RPBE run on ErPdGa in Pnma, (101) surface (remark: on (101), next to Er and Pd) finished: RPBE dissociative adsorption energy of O₂ (adjacent fragments) = -5.99 eV